Computed values

1. orthorhombic FeGeMn [Pmmn], (100) slab, terminated by half a layer of FeGeMn, with FeGeMn beneath: r2SCAN meta-GGA work function 4.08 eV